First-principles data

According to MACE-MPA-0 (machine-learned potential), orthorhombic TiVSi2 [Pmm2, orthorhombic] has a bulk modulus of 153 GPa.

When unstrained LuCrO3 (orthorhombic perovskite, Pnma) is measured, the ordered moment is 2.5 μB (for Cr, neutron diffraction). According to PBEsol, perovskite lutetium chromite ((001) in-plane biaxial strain of +3%) (remark: not the ground state) has a largest spin moment on one atom of 2.333 μB and a mean in-plane stress, positive in tension of 9.902 GPa.

According to r2SCAN, SnGeO4 [Pnc2] has an energy of formation of -1.8 eV/atom.

According to rSCAN, rock-salt ZnS [Fm-3m] (remark: doubtful: it includes the strain energy of another functional's geometry) has an energy relative to the P63mc (form 1) structure of 320.7 meV/atom.

At the PET-OMAD-S+D3(BJ) (machine-learned potential) level, ScI3 [P-31m] shows a bulk modulus of 18 GPa.

At the r²SCAN+D3(BJ) level, hexagonal ScIn2Sb2As [P-6m2, hexagonal] (remark: doubtful) shows a density of states within about 0.2 eV of the Fermi level of 0.055 states/eV per atom.

According to PBE, hexagonal ScN (scandium nitride) [P63mc, hexagonal] (using the InN cell parameters) has a shear modulus (Hill average) of 51.53 GPa, a Young's modulus (Hill average) of 129.6 GPa, an elastic constant C11 of 170.3 GPa, an elastic constant C12 of 66.56 GPa and an elastic constant C13 of 55.58 GPa.

At the SevenNet-0 (machine-learned potential) level, tetragonal ordered Hf0.5Ti0.5N [P4/mmm, tetragonal] shows a volume of 11 Å³/atom.